Calculated properties

According to scalar-relativistic PBE0, an isolated pair of neutral Mg and Tc atoms (lowest electronic state found, relative to the separate atoms) (remark: not checked against measurements) has an interaction energy at a separation of 1.1 Å of 61.66 eV, an interaction energy at a separation of 1.2 Å of 40.05 eV, an interaction energy at a separation of 1.3 Å of 26.39 eV, an interaction energy at a separation of 1.4 Å of 17.72 eV, an interaction energy at a separation of 1.5 Å of 11.63 eV and an interaction energy at a separation of 1.6 Å of 7.613 eV.